Within r²SCAN on r²SCAN+rVV10 geometries, a surface Zr atom (bonded to 6 O, and to N of the adsorbate; 1.6 Å below the adsorbate-free surface's top heavy atom) beside intact adsorbed 1,2,4-triazole on hydroxylated (-111) surface of monoclinic ZrO2 with 4.5 bridging OH groups per nm² (coverage 0.75 per nm²) is found to have a Bader effective charge of zirconium in the ground state of 2.65 e and a Bader charge of Zr with the core hole (hole charge included) of 2.71 e.

Within RPBE//rev-vdW-DF2, the reaction Ru(cymene)(tmm)* → Ru(tmm)* + cymene* on Ru(0001) precovered with 7.5 O per nm² (1.59 nm² cell, cymene: p-cymene, tmm: trimethylenemethane) (remark: the path may rise further; any barrier to entering the layer is left out; only an estimate, as no saddle converged) is found to have an apparent activation barrier, referenced to the gas-phase reactant of 2.47 eV.